crystal & symmetry & theory & result \\
\hline
La2Cu4Al3Sn & P-4m2 & r²SCAN & average Bader volume of La 22.4 Å^3; average Bader volume of Cu 21.1 Å^3; average Bader volume of Al 13.2 Å^3; average Bader volume of Sn 24.5 Å^3 \\
Hf2FeCoIr2Ga2 & P-4m2 & r²SCAN & average volume per atom 14.8 Å³/atom \\
GdMnSi & P4/nmm, tetragonal & r²SCAN & calculated VBM–CBM gap 0.00 eV \\
Rb₄Hg₂O & C2/m, monoclinic & r²SCAN & lightness (L*) 54; CIE a* 1; CIE b* 9; C* value in CIELAB color space 9 \\